Computed values

compound & case & method & remark & result \\
\hline
silicon-doped HfO$_2$, monoclinic P21/c polymorph, 9.38% cation-site doping & no applied stress, one SQS realization with cell contents Hf$_{29}$Si$_3$O$_{64}$ & r2SCAN+rVV10 & the monoclinic phase is strongly distorted & average Z*$_{Born}$(Si) 4.13 e; average Z*$_{Born}$(Hf) 5.09 e; average Z*$_{Born}$(O) -2.50 e \\
Si-substituted ZrO$_2$ with the tetragonal P42/nmc structure and an Si cation fraction of 6.25% & in-plane cell vectors of the polar phase's (111) plane scaled by +1% biaxial strain, own orientation of lowest energy, one special quasi-random Zr$_{30}$Si$_2$O$_{64}$ cell & r2SCAN+rVV10 & the tetragonal cell is distorted, and is tetragonal only on average & average Z*$_{Born}$(Si) 3.80 e; average Z*$_{Born}$(Zr) 5.38 e; average Z*$_{Born}$(O) -2.64 e \\
monoclinic P21/c HfO$_2$ with 3.12% Si substitution on the cation sublattice and 1.56% uncompensated vacancies on the O sublattice & no applied stress, one SQS realization with cell contents Hf$_{31}$SiO$_{63}$ & r2SCAN+rVV10 & - & average Z*$_{Born}$(Si) 3.12 e; average Z*$_{Born}$(Hf) 5.15 e; average Z*$_{Born}$(O) -2.59 e \\
Si-substituted Hf$_{0.5}$Zr$_{0.5}$O$_2$ with the tetragonal P42/nmc structure and an Si cation fraction of 9.38% & no applied stress, one SQS realization with cell contents Zr$_{15}$Hf$_{14}$Si$_3$O$_{64}$ & r2SCAN+rVV10 & the tetragonal cell is distorted, and is tetragonal only on average; the cell is held, and may deform if free & average Z*$_{Born}$(Si) 3.93 e; average Z*$_{Born}$(Hf) 5.25 e; average Z*$_{Born}$(Zr) 5.34 e; average Z*$_{Born}$(O) -2.58 e \\
Si,Sn-codoped polar orthorhombic HfO$_2$ (Pca2₁) with 3.12% Si and 3.12% Sn on the cation sites & no applied stress, one SQS realization with cell contents Hf$_{30}$SiSnO$_{64}$ & r2SCAN+rVV10 & - & average Z*$_{Born}$(Si) 4.36 e; average Z*$_{Born}$(Hf) 5.19 e; average Z*$_{Born}$(Sn) 4.52 e; average Z*$_{Born}$(O) -2.57 e \\
Si-substituted Hf$_{0.5}$Zr$_{0.5}$O$_2$ with the tetragonal P42/nmc structure and an Si cation fraction of 6.25% & in-plane cell vectors of the polar phase's (001) plane scaled by -2% biaxial strain, own orientation of lowest energy, one special quasi-random Hf$_{15}$Zr$_{15}$Si$_2$O$_{64}$ cell & r2SCAN+rVV10 & the tetragonal cell is distorted, and is tetragonal only on average & average Z*$_{Born}$(Si) 3.92 e; average Z*$_{Born}$(Hf) 5.20 e; average Z*$_{Born}$(Zr) 5.28 e; average Z*$_{Born}$(O) -2.58 e \\
silicon-doped HfO$_2$, monoclinic P21/c polymorph, 6.25% cation-site doping & in-plane cell vectors of the polar phase's (001) plane scaled by -1% biaxial strain, own orientation of lowest energy, one special quasi-random Hf$_{30}$Si$_2$O$_{64}$ cell & r2SCAN+rVV10 & the monoclinic phase is strongly distorted & average Z*$_{Born}$(Si) 4.09 e; average Z*$_{Born}$(Hf) 5.13 e; average Z*$_{Born}$(O) -2.53 e \\
ZrO$_2$ with the monoclinic P21/c structure and dual cation substitution by Si (6.25%) and Sn (6.25%) & no applied stress, one SQS realization with cell contents Zr$_{28}$Si$_2$Sn$_2$O$_{64}$ & r2SCAN+rVV10 & the monoclinic phase is strongly distorted; a more distorted form of the stress-free monoclinic phase is lower & average Z*$_{Born}$(Si) 4.27 e; average Z*$_{Born}$(Zr) 5.24 e; average Z*$_{Born}$(Sn) 4.57 e; average Z*$_{Born}$(O) -2.57 e \\
polar o-ZrO$_2$ with 6.25% of the cations replaced by Si & no applied stress, one SQS realization with cell contents Zr$_{30}$Si$_2$O$_{64}$ & r2SCAN+rVV10 & - & average Z*$_{Born}$(Si) 4.16 e; average Z*$_{Born}$(Zr) 5.34 e; average Z*$_{Born}$(O) -2.63 e \\
3.12 cat.% Si-doped tetragonal HfO$_2$ (P42/nmc) with 3.12% uncompensated O vacancies per O site & no applied stress, one SQS realization with cell contents Hf$_{31}$SiO$_{62}$ & r2SCAN+rVV10 & the cell is held, and may deform if free & average Z*$_{Born}$(Si) 3.71 e; average Z*$_{Born}$(Hf) 5.17 e; average Z*$_{Born}$(O) -2.65 e \\